Calculated properties

r2SCAN + SOC predicts that conduction electrons in orthorhombic TiGeTe₄ (Cmc2₁) (remark: The undoped crystal's own electrons and holes change the coefficient by 10 μV/K or more up to 10¹⁸ per cm³ at 300 K, up to 10¹⁹ at 600 K and up to 10²⁰ at 900 K, and the second set's often at heavier doping and lower temperature too. Those values, of which some even have their sign reversed, hang on the gap, and on giving electrons and holes the same relaxation time. r2SCAN usually makes a gap too narrow. HSE06 gives these bands a gap of 0.61 eV) has a Seebeck coefficient at 900 K (doping 1e+18 per cm³) of 47 μV/K, a Seebeck coefficient at 900 K (doping 1e+19 per cm³) of 13 μV/K, a Seebeck coefficient at 900 K (doping 1e+20 per cm³) of -181 μV/K and a Seebeck coefficient at 900 K (doping 1e+21 per cm³) of -106 μV/K.